Calculated properties

VHf2SeS5 (space group Cm) (at 2 GPa) was studied in rVV10+SOC, where its magnetic moment equals 0.1 μB per atom.
Mg8SeTe7 (space group Pmm2) (under uniaxial strain of +1.5% in the [010] direction) was studied in DFT (PBEsol), where its hole mass (harmonic mean over directions) equals 0.431 m_e, its energy relative to the unstrained cell equals 0.744 meV/atom and its uniaxial stress, positive in tension equals 0.488 GPa.
Within SevenNet-0 (machine-learned potential), CuZnAs (space group P63mc) (-3% biaxial strain in the (11-20) plane) is found to have an energy relative to the unstrained cell of 10.45 meV/atom and a mean in-plane stress, positive in tension of -3.276 GPa.
Within HSE06 hybrid DFT, BaCaO2 (space group P4/mmm) is found to have a volume of 18 Å³ per atom.
ZrSe2O6 (space group P-3m1) ((0001) in-plane biaxial strain of +3%) was studied in HSE06+D3 (remark: doubtful: it relaxed to a cell whose proportions differ from the given one's by over 8%), where its electron effective mass equals 0.85 electron masses.
cesium hexafluorotantalate (CsTaF6) (space group R-3) was studied in HSE06 hybrid DFT (remark: doubtful: it relaxed to a cell whose proportions differ from the given one's by over 8%), where its volume equals 29 Å³ per atom.
ZnInGaSe3Te (space group P1) (+2.4% strain along [100], no Poisson relaxation) was studied in DFT (PBEsol), where its hole mass (harmonic mean over directions) equals 0.242 m_e, its energy relative to the unstrained cell equals 2.258 meV/atom and its uniaxial stress, positive in tension equals 1.189 GPa.
C24H15BiF6O8S8 (space group P-1) was studied in HSE06+D3(BJ), where its theoretical band gap equals 0.7 eV.